HSE06 + spin-orbit coupling gives the junction between Ga0.3125In0.6875P and MgS0.5625Se0.375Te0.0625, strained to Ga0.3125In0.6875P (110) (remark: this method failed a lab check: barrier for electrons) a conduction band step from Ga0.3125In0.6875P to MgS0.5625Se0.375Te0.0625 of 0.579 eV.